Computed values

| Crystal | Space group | Theory | Remark | Mean distance from the Li site to its 2 nearest neighbours [Å] |
|---|---|---|---|---|
| monoclinic LiMnO2 | C2/m | r2SCAN meta-GGA | not the ground state | 2.092 |